First-principles data

Within r²SCAN, NbAl7 (Fm-3m) is found to have an electronic DOS in a window of about ±0.2 eV centered on the Fermi energy of 0.548 states/eV per atom.